{"compound": "In2 Se1", "space_group": "P63/mmc", "system": "(0001) face, film thickness 11.3 Å", "method": "DFT-r2SCAN", "density of states within about 0.2 eV of the Fermi energy [states/eV per atom]": 0.240}
{"compound": "In1 Nb1 O4", "space_group": "P2/c", "system": "substitutional thallium impurity at the indium site, substitution level 1/4", "method": "DFT (LDA)", "remark": "doubtful: it includes the strain energy of another functional's geometry", "ΔE_sub [eV]": 2.57}
{"compound": "Pd1 Rh1", "system": "(0001)-oriented film, t_film ≈ 9 Å, surface ∥ parent {0001}_hex, Ni replacing the outermost Pd", "method": "DFT-HSE06", "density of states within about 0.2 eV of the Fermi energy [states/eV per atom]": 0.598, "DOS spin polarization near EF [%]": -60.64, "largest local magnetic moment (spin contribution) [Bohr magnetons]": 1.257}
{"compound": "V3Mo3Sb2", "space_group": "R32", "system": "Fe substituting for Mo, 1 in 12", "method": "DFT-r2SCAN", "remark": "doubtful", "a-axis length [Å]": 7.057, "length of lattice vector c [Å]": 8.630, "mean dopant-site bond length (CN = 14) [Å]": 2.894, "change in average atomic volume [%]": -0.343}
{"compound": "Al3 Mn1 Si2 Y3", "space_group": "P-62m", "method": "SevenNet-0 (machine-learned potential)", "C44 [GPa]": 43.53, "maximum zone-centre vibrational frequency of the computational cell [cm⁻¹]": 243.1, "Voigt-Reuss-Hill Poisson ratio ν_VRH": 0.310, "polycrystalline P-wave velocity [km/s]": 5.055, "transverse wave speed cT in a polycrystalline solid [km/s]": 2.652, "Debye temperature derived from elastic moduli [K]": 329.7}
{"compound": "SrCo2Al9", "space_group": "P6/mmm", "system": "Pt substituting for Co, 1 in 4", "method": "DFT-PBEsol", "density of states within about 0.4 eV of the Fermi energy [states/eV per atom]": 0.237}
{"compound": "Hf2 Mo1 N3", "space_group": "P-6m2", "method": "r2SCAN+D3(BJ)", "density of states within about 0.4 eV of the Fermi energy [states/eV per atom]": 0.517}
{"compound": "In2 Mg5 Sn2", "space_group": "C2/m", "system": "(001) face, film thickness 18.5 Å", "method": "DFT-PBEsol", "theoretical Eg [eV]": 0.00}